DFT results

| formula | symmetry | case | method | remark | result |
|---|---|---|---|---|---|
| Sn3C2Ge | #186 | substitutional Ga impurity at the Sn site (Ga_Sn) (next to 4 C), with 5.56% gallium | DFT (LDA) | - | near-Fermi-level density of states (DOS, window half-width ≈ 0.4 eV) 0.140 states/eV per atom |
| SnSi3C2Ge2 | #156 | substitutional In impurity at the Sn site (In_Sn), site fraction 1/4 | RPBE | doubtful | near-Fermi-level density of states (DOS, window half-width ≈ 0.4 eV) 0.101 states/eV per atom |
| Li-Rh-Ga compound Li2RhGa | #119 | neutral Rh-on-Ga antisite defect (Rh_Ga), (001)-oriented, in-plane biaxial strain of -3%, supercell size 32 atoms | DFT-PBEsol | - | near-Fermi-level density of states (DOS, window half-width ≈ 0.4 eV) 0.387 states/eV per atom |
| Hf2CO | #166 | - | DFT-PBE | - | near-Fermi-level density of states (DOS, window half-width ≈ 0.4 eV) 0.272 states/eV per atom |
| Zr4C3N | Pm-3m | - | DFT-r2SCAN | doubtful | near-Fermi-level density of states (DOS, window half-width ≈ 0.4 eV) 0.187 states/eV per atom |
| TaSiC2 | #156 | - | DFT-PBE | doubtful: the average over energy may be far from the value at the Fermi level itself, and can even change the other way | near-Fermi-level density of states (DOS, window half-width ≈ 0.4 eV) 0.240 states/eV per atom |
| Pd | Fm-3m | Ag substituting for Pd, 1 in 27 | DFT-PBEsol | - | near-Fermi-level density of states (DOS, window half-width ≈ 0.4 eV) 1.695 states/eV per atom |
| Al3V3C4O4 | #6 | - | DFT-r2SCAN | - | near-Fermi-level density of states (DOS, window half-width ≈ 0.4 eV) 0.193 states/eV per atom; spin polarisation near the Fermi level 64.99 %; maximum atom-resolved spin moment 1.119 Bohr magnetons |